Calculated properties

compound & case & functional & remark & result \\
\hline
wet-chemical Si-H bond oxidation by aqueous H₂O₂ in a Si(GeH₃)(SiH₃)₂-H cluster representing SiGe & 3 further explicit waters, etchant at 1 mol/L, multistep oxidation & r2SCAN-D4/SMD//B3LYP-D4 & this method missed its lab check & Gibbs energy barrier at 25 °C (largest rise from the reactants or any minimum reached first) 101.1 kJ/mol; log10 of the Eyring rate per bond in s⁻¹ (25 °C, 1 mol/L of etchant) -4.9 \\
aqueous cleavage of the Si-N bond of Si(OSi(OH)3)(OH)2-NHSiH3 (a cluster model of nitride with silica on it) by HF with H3PO4 & 3 further explicit waters, etchant at 1 mol/L, its parts already together, associative path & ωB97M-V/C-PCM//B3LYP-D4 & this method missed its lab check; ωB97M-V's Si-N barriers are far below those from measured etch rates & Gibbs energy barrier at 25 °C (largest rise from the reactants or any minimum reached first) 26.4 kJ/mol; log10 of the Eyring rate per bond in s⁻¹ (25 °C, 1 mol/L of preassociated etchant) 8.2 \\
HF-induced splitting of WO₂(OH)-OWO₂OH (WO₃ model cluster) at its W–O bond under aqueous conditions & 4 further explicit waters, etchant at 1 mol/L, a path on which the metal first binds the new group & LC-ωPBE-D3(BJ)/SMD//B3LYP-D4 & this method missed its lab check; the metal has fewer neighbors than in many solids, so may react far more easily than its film; the metal may hold too few waters; ωB97M-V's barriers on metals are below measured ones; forms with a further bridge, which can be much lower, were left out & Gibbs energy barrier at 25 °C (largest rise from the reactants or any minimum reached first) 55.2 kJ/mol; log10 of the Eyring rate per bond in s⁻¹ (25 °C, 1 mol/L of etchant) 3.1 \\
the aqueous cleavage of the Hf-O bond of Hf(OH)3-OHf(OH)3 (a cluster model of HfO2) by F⁻ & 3 further explicit waters, etchant at 1 mol/L, a path on which the metal first binds the new group & PBE0-D3(BJ)/SMD//B3LYP-D4 & this method missed its lab check; the metal has fewer neighbors than in many solids, so may react far more easily than its film; the metal may hold too few waters; ωB97M-V's barriers on metals are below measured ones; forms with a further bridge, which can be much lower, were left out & Gibbs energy barrier at 25 °C (largest rise from the reactants or any minimum reached first) 52.9 kJ/mol; log10 of the Eyring rate per bond in s⁻¹ (25 °C, 1 mol/L of etchant) 3.5 \\
HF-induced splitting of In(OH)₂(H₂O)-NHIn(OH)₂(H₂O) (InN model cluster) at its In–N bond under aqueous conditions & 3 further explicit waters, etchant at 1 mol/L, a path on which the metal first binds the new group & LC-ωPBE-D3(BJ)/SMD//B3LYP-D4 & this method missed its lab check; the metal has fewer neighbors than in many solids, so may react far more easily than its film; the metal may hold too few waters; ωB97M-V's barriers on metals are below measured ones; forms with a further bridge, which can be much lower, were left out & Gibbs energy barrier at 25 °C (largest rise from the reactants or any minimum reached first) 58.8 kJ/mol; log10 of the Eyring rate per bond in s⁻¹ (25 °C, 1 mol/L of etchant) 2.5 \\
aqueous cleavage of the Ge-Ge bond of GeH3-GeH3 (a cluster model of germanium) by NH2O⁻ & 3 further explicit waters, etchant at 1 mol/L, direct path with no adduct & r2SCAN-D4/SMD//B3LYP-D4 & this method missed its lab check; ωB97M-V's barriers for Ge and SiGe are far above those from measured etch rates & Gibbs energy barrier at 25 °C (largest rise from the reactants or any minimum reached first) 107.3 kJ/mol; log10 of the Eyring rate per bond in s⁻¹ (25 °C, 1 mol/L of etchant) -6.0 \\
oxidation of Si(OH)₃–SnH₃ (SiGeSn model cluster) at the Si–Sn bond by CH3COOOH(aq) & 3 further explicit waters, etchant at 1 mol/L, a second alternative to the lowest path found, multistep oxidation & r2SCAN-D4/SMD//B3LYP-D4 & this method missed its lab check & Gibbs energy barrier at 25 °C (largest rise from the reactants or any minimum reached first) 64.6 kJ/mol \\
the aqueous cleavage of the Si-O bond of Si((CH2)3NH2)(OH)2-OSiH3 (a cluster model of a low-k film or a silane's monolayer) by H3PO4 & 3 further explicit waters, etchant at 1 mol/L, associative path & ωB97M-V/SMD//B3LYP-D4 & this method missed its lab check & Gibbs energy barrier at 25 °C (largest rise from the reactants or any minimum reached first) 54.4 kJ/mol; log10 of the Eyring rate per bond in s⁻¹ (25 °C, 1 mol/L of etchant) 3.3; log10 of the second-order Eyring rate constant per bond in L mol⁻¹ s⁻¹ (25 °C, dilute limit) 7.2 \\
the aqueous cleavage of the Zr-O bond of Zr(OSiH3)2(OH)-OSiH3 (a cluster model of a silicate of Zr) by water & 3 further explicit waters, in pure water, hydrolysis & ωB97M-V/SMD//B3LYP-D4 & this method missed its lab check; the metal has fewer neighbors than in many solids, so may react far more easily than its film; the metal may hold too few waters; ωB97M-V's barriers on metals are below measured ones; forms with a further bridge, which can be much lower, were left out & Gibbs energy barrier at 25 °C (largest rise from the reactants or any minimum reached first) 52.0 kJ/mol; log10 of the Eyring rate per bond in s⁻¹ (25 °C, in pure water) 3.7 \\
attack of the HO₂⁻ anion on the Si-N bond of the silicon nitride model cluster Si(OH)₂F-NHSiH₃ in aqueous solution, cleaving it with the O-O bond of the anion preserved & 3 further explicit waters, etchant at 1 mol/L, associative path & DLPNO-CCSD(T)/CBS//B3LYP-D4 plus ωB97M-V/SMD solvation & this method missed its lab check; ωB97M-V's Si-N barriers are far below those from measured etch rates & Gibbs energy barrier at 25 °C (largest rise from the reactants or any minimum reached first) 41.9 kJ/mol; log10 of the Eyring rate per bond in s⁻¹ (25 °C, 1 mol/L of etchant) 5.5 \\
the aqueous cleavage of the Si-O bond of Si(OSiH3)F2-OSiH3 (a cluster model of SiO2) by HF2⁻ & 4 further explicit waters, etchant at 1 mol/L, an alternative to the lowest path found, associative path & ωB97M-V/C-PCM//B3LYP-D4 & this method missed its lab check & Gibbs energy barrier at 25 °C (largest rise from the reactants or any minimum reached first) 41.2 kJ/mol \\
aqueous cleavage of the Ge-O bond of Ge(GeH3)2(OH)-OGeH3 (a cluster model of germanium's native oxide) by HF with H3O⁺ & 3 further explicit waters, etchant at 1 mol/L, its parts already together, direct path with no adduct & ωB97M-V/C-PCM//B3LYP-D4 & this method missed its lab check; a lower path may exist & Gibbs energy barrier at 25 °C (largest rise from the reactants or any minimum reached first, even off the path) 21.8 kJ/mol; log10 of the Eyring rate per bond in s⁻¹ (25 °C, 1 mol/L of preassociated etchant) 9.0 \\